DFT results

Compound	Space group	System	Functional	Remark	Result
Mn3Pt	Pm-3m	Co substituting for Mn, 1 in 24	DFT (r2SCAN)	doubtful: the cells may be in different spin or electronic states, so their differences needn't come from the stated change	net magnetic moment of the simulation cell (spin only) 80.99 μ_B
rhombohedral I$_{6}$KPb$_{2}$Rb	R3	substitutional Se impurity at the I site (site 1 of 2), 1 out of 18	DFT (r2SCAN)	doubtful: the moment doesn't fit the electron count, so bands are partly filled on this k-mesh	net magnetic moment of the simulation cell (spin only) 0.778 μ_B; highest spin moment of any atom 0.363 μ_B
(100)-oriented tetragonal Al$_{5}$Ni$_{2}$Ti surface	I4/mmm	slab thickness = 5.9 Å	MEAM (force field)	-	E$_{surf}$ 1.5 J/m2
CaPdIn5	P4/mmm	neutral In vacancy (12-fold site), 28-atom cell	hybrid DFT (HSE06)	-	density of states N(E) averaged over approximately E$_{F}$ ± 0.4 eV 0.326 states/eV per atom
Mg12RhIn3	P4/mmm	Al substituting for In (site 2 of 2), 16.7% Al	mTASK	-	density of states N(E) averaged over approximately E$_{F}$ ± 0.4 eV 0.347 states/eV per atom
Ti2RuSi2	P4/mbm	-	PET-MAD-S 1.6 (machine-learned potential)	-	lowest q = 0 optical phonon frequency ν$_{opt}$ (minus sign if imaginary) 93.99 cm^-1
rhombohedral BaCu$_{3}$S$_{3}$	R$\bar{3}$	substitutional P impurity at the S site, 1 out of 12	HSE12	-	density of states N(E) averaged over approximately E$_{F}$ ± 0.4 eV 0.375 states/eV per atom
tetragonal silicon diselenide	P$\bar{4}$m2	2D slab, 1L nanosheet	DFT (LDA)	-	electron affinity χ 3.6 eV
orthorhombic IrNi$_{5}$	Amm2	-	optB88-vdW	-	density of states N(E) averaged over approximately E$_{F}$ ± 0.4 eV 1.632 states/eV per atom; spin polarization ratio near the Fermi energy -45.16 %; highest spin moment of any atom 0.742 μ_B
rhombohedral Cr$_{3}$GaMn$_{2}$S$_{8}$	R$\bar{3}$m	neutral vacancy on the Cr sublattice, pure-element reservoirs, 28-atom supercell	MACE-MPA-0 (machine-learned potential)	-	energy of formation 2.5 eV
Zr2Ti2Fe2As3	Amm2	-	PET-OMat-S (machine-learned potential)	doubtful: it relaxed to a cell whose proportions differ from the given one's by over 8%	atomic volume 16 Å^3/atom
(100)-oriented orthorhombic NiScSi$_{3}$ surface	Cmmm	slab thickness = 7.6 Å	r²SCAN+rVV10	-	density of states N(E) averaged over approximately E$_{F}$ ± 0.2 eV 0.443 states/eV per atom
CaH2F4	Fddd	(010) surface, 5.0 Å film	DFT (r2SCAN)	-	E$_{surf}$ 0.4 J/m2
monoclinic SSe$_{7}$Sn$_{3}$Ta	Pm	neutral O interstitial defect, cell size N$_{atoms}$ = 24	r²SCAN+D3(BJ)-ATM	-	density of states N(E) averaged over approximately E$_{F}$ ± 0.4 eV 0.170 states/eV per atom
tetragonal La$_{3}$PtTe$_{2}$	I4/mmm	-	PET-OMat-S (machine-learned potential)	without LO-TO splitting	highest phonon wavenumber at q = 0 (without LO–TO splitting) 143 cm^-1
monoclinic PPd$_{3}$Sr	Pm	substitutional Se impurity at the P site, 1 out of 6	HSE03	-	density of states N(E) averaged over approximately E$_{F}$ ± 0.4 eV 0.266 states/eV per atom
(010)-oriented monoclinic K$_{2}$RbSb$_{3}$Sn surface	Cm	slab thickness = 8.6 Å	hybrid DFT (HSE06)	-	ionization potential (IP) 3.6 eV
monoclinic Bi$_{3}$In$_{3}$Ni$_{4}$	Pm	-	DFT (r2SCAN)	-	density of states N(E) averaged over approximately E$_{F}$ ± 0.4 eV 0.553 states/eV per atom
RbKAg2Te2	P-3m1	Co substituting for Ag, 1 in 8	DFT (r2SCAN)	-	net magnetic moment of the simulation cell (spin only) 2 μ_B; highest spin moment of any atom 1.937 μ_B
monoclinic GeSbTe$_{3}$	P2$_{1}$/m	2D slab, 1L nanosheet	DFT (LDA)	-	density of states N(E) averaged over approximately E$_{F}$ ± 0.2 eV 0.550 states/eV per atom
(100)-oriented orthorhombic AlIrO$_{4}$ surface	Cmmm	slab thickness = 9.3 Å	DFT (r2SCAN)	doubtful	minimum nearest-neighbour distance 1.722 angstrom
(100)-oriented monoclinic Au$_{2}$Cu$_{5}$Pd$_{4}$ surface	C2/m	slab thickness = 19.2 Å	DFT (r2SCAN)	doubtful	density of states N(E) averaged over approximately E$_{F}$ ± 0.2 eV 0.305 states/eV per atom
monoclinic Al$_{3}$AsGaP$_{3}$	Pm	neutral Al-on-P antisite (next to 3 Al and 1 Ga), cell size N$_{atoms}$ = 32	hybrid DFT (HSE06)	doubtful: the moment doesn't fit the electron count, so bands are partly filled on this k-mesh	calculated largest gap near E$_{F}$ 0.317 eV; calculated energy gap between occupied and unoccupied states 0.000 eV; net magnetic moment of the simulation cell (spin only) 1 μ_B; highest spin moment of any atom 0.090 μ_B
orthorhombic AlInS$_{3}$	Cmc2$_{1}$	2D slab, 3 monolayers	r²SCAN+D3(BJ)	-	cleaving energy 0.3 J/m2
Cu2ZnSnS4	I-4	Co substituting for Zn, 1 in 4	DFT (LDA)	doubtful: it includes the strain energy of another functional's geometry	ΔE$_{sub}$ 2.1 eV
Fe4Pd4Ni	I4/mmm	(001) surface, 7.2 Å film	hybrid DFT (HSE06)	doubtful: it includes the strain energy of another functional's geometry	E$_{surf}$ 1.6 J/m2
trigonal MgS$_{3}$Zn$_{2}$	P31m	substitutional Br impurity at the S site (next to 4 Zn), 1 out of 18	MACE-MPA-0 (machine-learned potential)	-	ΔE$_{sub}$ 0.2 eV
orthorhombic AgAu$_{12}$In$_{3}$	Amm2	neutral vacancy on the In sublattice (site 2 of 2), cell size N$_{atoms}$ = 32	hybrid DFT (HSE06)	-	density of states N(E) averaged over approximately E$_{F}$ ± 0.4 eV 0.263 states/eV per atom
CdOsF6	R-3	-	DFT (PBEsol)	-	density of states N(E) averaged over approximately E$_{F}$ ± 0.4 eV 0.494 states/eV per atom; spin polarization ratio near the Fermi energy -99.31 %
TaMoN	P4/nmm	In substituting for Mo, 1 in 8	DFT (r2SCAN)	-	density of states N(E) averaged over approximately E$_{F}$ ± 0.4 eV 0.314 states/eV per atom
Au2Cu3Zn3	Pmmm	neutral Au vacancy, 32-atom cell, from the pure elements	DFT (r2SCAN)	-	energy of formation 1.2 eV
(010)-oriented monoclinic CuRh$_{5}$ surface	C2/m	slab thickness = 3.8 Å	BEEF-vdW	-	vacuum work function 5.2 eV